First-principles data

* disordered RuO2 layer on Ru(0001), with 3.8 OH per nm² (a model of ruthenium's native oxide) versus amorphous SiO2 with 4.1 OH per nm², initial uptake of tricarbonyl(trimethylenemethane)ruthenium after the inhibitor butanethiol (100 Pa; a full layer wherever it stays), precursor at 10 Pa: transition-state theory on r2SCAN+rVV10 (no better than guessing on published processes) (remark: this method missed its lab check on sticking probabilities; first steps on ideal surfaces, not a film's selectivity; one patch of a glass that a learned potential made; the reference surface relaxed to a lower form; the slab has a lower form; this approach missed its lab check on selectivity; uptake on oxidised Ru may be too low) lg of the uptake rate on surface-oxidised Ru relative to that on SiO2, at 150 °C -14.1